DFT results

cubic BaF2 (space group Fm-3m), interstitial F; r²SCAN with HSE06 band edges (remark: further charges may be stable); no. of unpaired e⁻ (charge 0): 1; no. of unpaired e⁻ (charge -1): 0.00
PdTiO4 (space group I41md), Al on Ti's site; r²SCAN with HSE06 band edges (remark: further charges may be stable); no. of unpaired e⁻ (charge 0): 1; no. of unpaired e⁻ (charge -1): 0.00
Cd3SiO5 (space group P4/nmm), Si vacancy; r²SCAN with HSE06 band edges (remark: further charges may be stable); no. of unpaired e⁻ (charge +4): 4; no. of unpaired e⁻ (charge +3): 3; no. of unpaired e⁻ (charge +2): 2; no. of unpaired e⁻ (charge +1): 1; no. of unpaired e⁻ (charge 0): 0.00; no. of unpaired e⁻ (charge -2): 0.00
wurtzite GaSb (space group P6$_3$mc, #186), antimony self-interstitial; r²SCAN+rVV10 with HSE06 band edges; no. of unpaired e⁻ (charge +1): 0.00; no. of unpaired e⁻ (charge 0): 1; no. of unpaired e⁻ (charge -1): 0.00
TaYBa$_2$O$_6$ (space group I4/m, #87), tantalum antisite on the yttrium site; r²SCAN with HSE06 band edges; no. of unpaired e⁻ (charge +2): 0.00; no. of unpaired e⁻ (charge +1): 1; no. of unpaired e⁻ (charge -1): 3
Ge$_3$SiO$_8$ (space group P3$_2$21, #154), oxygen-site vacancy, site 6c at 0.19 0.55 0.92; r²SCAN with HSE06 band edges (remark: further charges may be stable); no. of unpaired e⁻ (charge +2): 0.00; no. of unpaired e⁻ (charge 0): 0.00; no. of unpaired e⁻ (charge -1): 1
Mg$_2$Ge$_3$O$_8$ (space group C2/m, #12), substitutional antimony impurity at the germanium site, site 4h at 0 0.26 0.5; r²SCAN with HSE06 band edges; no. of unpaired e⁻ (charge +1): 0.00; no. of unpaired e⁻ (charge 0): 1; no. of unpaired e⁻ (charge -1): 0.00
PtOF2 (space group Pca21), S on O's site; r²SCAN+rVV10 with HSE06 band edges; no. of unpaired e⁻ (charge +1): 1; no. of unpaired e⁻ (charge 0): 0.00
ZnS (space group P3m1, #156), sulfur antisite on the zinc site, site 1b at 1/3 2/3 0.13; r²SCAN with HSE06 band edges; no. of unpaired e⁻ (charge +2): 0.00; no. of unpaired e⁻ (charge +1): 1; no. of unpaired e⁻ (charge 0): 0.00; no. of unpaired e⁻ (charge -1): 1; no. of unpaired e⁻ (charge -2): 0.00
Sr$_2$TiO$_9$P$_2$ (space group Cc, #9), substitutional niobium impurity at the titanium site; r²SCAN with HSE06 band edges (remark: further charges may be stable); no. of unpaired e⁻ (charge +1): 0.00; no. of unpaired e⁻ (charge 0): 1
AlICl$_6$ (space group P2$_1$, #4), substitutional selenium impurity at the chlorine site, site 2a at 0.31 0.71 0.47; r²SCAN+rVV10 with HSE06 band edges (remark: further charges may be stable); no. of unpaired e⁻ (charge 0): 1; no. of unpaired e⁻ (charge -1): 0.00
Mg2SiO4 (space group Cmc21), Li on Mg's site, site 4a at 0 0.36 0.17; r²SCAN with HSE06 band edges (remark: further charges may be stable); no. of unpaired e⁻ (charge 0): 1; no. of unpaired e⁻ (charge -1): 0.00
CdSe (space group P6$_3$mc, #186), substitutional arsenic impurity at the selenium site, site 2a at 0 0 0.19; r²SCAN+rVV10 with HSE06 band edges (remark: further charges may be stable); no. of unpaired e⁻ (charge 0): 1; no. of unpaired e⁻ (charge -1): 0.00
anorpiment (As$_2$S$_3$), interstitial hydrogen; r²SCAN+rVV10 with HSE06 band edges; no. of unpaired e⁻ (charge +1): 0.00; no. of unpaired e⁻ (charge 0): 1; no. of unpaired e⁻ (charge -1): 0.00
Zn$_4$CdO$_5$ (space group I$\bar{4}$m2, #119), zinc-site vacancy, site 4e at 0 0 0.2; r²SCAN with HSE06 band edges; no. of unpaired e⁻ (charge -1): 1; no. of unpaired e⁻ (charge -2): 0.00
high-BaSi$_2$O$_5$, barium-site vacancy, site 8f at 0.16 0.45 0.44; r²SCAN with HSE06 band edges (remark: further charges may be stable); no. of unpaired e⁻ (charge -1): 1; no. of unpaired e⁻ (charge -2): 0.00
MgSrB$_2$O$_5$ (space group P2$_1$/c, #14), substitutional lithium impurity at the strontium site; r²SCAN with HSE06 band edges (remark: further charges may be stable); no. of unpaired e⁻ (charge 0): 1; no. of unpaired e⁻ (charge -1): 0.00
Bi$_2$SrO$_6$ (space group P$\bar{3}$1m, #162), substitutional chromium impurity at the bismuth site; r²SCAN with HSE06 band edges; no. of unpaired e⁻ (charge +1): 0.00; no. of unpaired e⁻ (charge 0): 1; no. of unpaired e⁻ (charge -1): 2
zircon-type VLuO$_4$, substitutional magnesium impurity at the lutetium site; r²SCAN with HSE06 band edges (remark: further charges may be stable); no. of unpaired e⁻ (charge 0): 1; no. of unpaired e⁻ (charge -1): 0.00
Zn$_3$MgSe$_4$ (space group P$\bar{4}$3m, #215), substitutional lithium impurity at the magnesium site; r²SCAN with HSE06 band edges (remark: further charges may be stable); no. of unpaired e⁻ (charge 0): 1; no. of unpaired e⁻ (charge -1): 0.00
CuPt-type GaInP$_2$, phosphorus self-interstitial; r²SCAN with HSE06 band edges; no. of unpaired e⁻ (charge +1): 0.00; no. of unpaired e⁻ (charge 0): 1; no. of unpaired e⁻ (charge -1): 0.00
AgGeSiP$_3$ (space group Cm, #8), phosphorus antisite on the germanium site; r²SCAN with HSE06 band edges; no. of unpaired e⁻ (charge 0): 1; no. of unpaired e⁻ (charge -1): 0.00
TaRhSr$_2$O$_6$ (space group I4/m, #87), substitutional fluorine impurity at the oxygen site, site 8h at 0.22 0.29 0; r²SCAN with HSE06 band edges (remark: further charges may be stable); no. of unpaired e⁻ (charge +1): 0.00; no. of unpaired e⁻ (charge 0): 1
CuAlS2 (space group P-4m2), interstitial Cu; r²SCAN with HSE06 band edges; no. of unpaired e⁻ (charge +1): 0.00; no. of unpaired e⁻ (charge 0): 1; no. of unpaired e⁻ (charge -1): 0.00
SrBe2N2 (space group I4/mcm), interstitial Sr; r²SCAN with HSE06 band edges; no. of unpaired e⁻ (charge +2): 0.00; no. of unpaired e⁻ (charge +1): 1
Ag$_2$B$_2$SeS$_3$ (space group C2, #5), substitutional nitrogen impurity at the sulfur site, site 2b at 0 0.3 0.5; r²SCAN with HSE06 band edges; no. of unpaired e⁻ (charge 0): 1; no. of unpaired e⁻ (charge -1): 0.00
Sc2(CN2)3 (space group R-3c), S on N's site; r²SCAN with HSE06 band edges; no. of unpaired e⁻ (charge +1): 0.00; no. of unpaired e⁻ (charge -1): 0.00; no. of unpaired e⁻ (charge -2): 1; no. of unpaired e⁻ (charge -3): 0.00
NbTaLi$_2$O$_6$ (space group R3, #146), oxygen-site vacancy, site 9b at 0.05 0.34 0.78; r²SCAN with HSE06 band edges (remark: further charges may be stable); no. of unpaired e⁻ (charge +2): 0.00; no. of unpaired e⁻ (charge +1): 1; no. of unpaired e⁻ (charge 0): 0.00
ScAcF$_6$ (space group R$\bar{3}$, #148), fluorine-site vacancy; r²SCAN with HSE06 band edges; no. of unpaired e⁻ (charge +1): 0.00; no. of unpaired e⁻ (charge 0): 1; no. of unpaired e⁻ (charge -1): 0.00
Al$_4$SrO$_7$ (space group C2/c, #15), substitutional lithium impurity at the strontium site; r²SCAN with HSE06 band edges (remark: further charges may be stable); no. of unpaired e⁻ (charge 0): 1; no. of unpaired e⁻ (charge -1): 0.00
BaAl2(P2O7)2 (space group P-1), C on O's site, site 2i at 0.23 0.64 0.98; r²SCAN with HSE06 band edges; no. of unpaired e⁻ (charge +2): 0.00; no. of unpaired e⁻ (charge +1): 1; no. of unpaired e⁻ (charge 0): 0.00; no. of unpaired e⁻ (charge -1): 1; no. of unpaired e⁻ (charge -2): 0.00
As2Se3 (space group C2/m), Se on As's site, site 4i at 0.12 0 0.43; r²SCAN+rVV10 with HSE06 band edges; no. of unpaired e⁻ (charge +1): 0.00; no. of unpaired e⁻ (charge 0): 1; no. of unpaired e⁻ (charge -1): 0.00